DFT results

r2SCAN+U gives orthorhombic BiMoO$_4$ (Pna2$_1$) a bulk modulus of 88 GPa.
r2SCAN+rVV10 predicts that triclinic MgSO$_3$·5H$_2$O (P$\bar{1}$) has a bulk modulus of 38 GPa.
r2SCAN+rVV10 gives monoclinic KLi$_2$AlSi$_4$O$_{10}$F$_2$ (C2) a bulk modulus of 68 GPa.
r2SCAN+rVV10 gives orthorhombic ScNiAs (Pnma) a bulk modulus of 143 GPa.
r2SCAN gives monoclinic bismuth vanadium tetraoxide (C2/c) a bulk modulus of 78 GPa.
r2SCAN+rVV10 gives triclinic NH$_4$Mo$_2$F$_{13}$ (P1) a bulk modulus of 17 GPa.
r2SCAN+rVV10 predicts that triclinic Y$_4$Be$_4$(BO$_4$)[B$_3$O$_8$(OH)$_2$](OH)$_6$ (P1) has a bulk modulus of 144 GPa.
r2SCAN gives MnAlB4 (P6/mmm) a bulk modulus of 183 GPa.